Calculated properties

[PBEsol ΔSCF on r2SCAN+rVV10 geometries] α-cristobalite SiO2(101) surface with 2.4 OSi(CH3)3 and 2.4 OH groups per nm², O atom (in a molecule with no bond to the surface; bonded to C and Si; one of 4 alike) of intact adsorbed Si(OEt)4, coverage 0.61 per nm² (remark: not checked against measurements; one of several forms of this termination): core-level O 1s binding-energy shift (relative to O bonded to C and Si in gaseous Si(OEt)4) = -0.36 eV
[PBEsol on HSE06 geometries] ferroelectric orthorhombic HfO2, Si_Hf–V_O, charge +1, spin 1/2, on the O site with 4 Hf at a mean 2.18 Å, about C1 symmetry, nucleus: O with 4 Hf at 2.12 to 2.23 Å, 2.21 Å from the atom with the most spin (remark: the electron may be partly the host's own): isotropic ¹⁷O hyperfine coupling a = -10.6 MHz, axial ¹⁷O hyperfine coupling b (A∥ = a + 2b) = -3.48 MHz, quadrupole coupling eQVzz/h of ¹⁷O = -1.26 MHz, net spin on the atom (in its Voronoi cell) = 0.057 electrons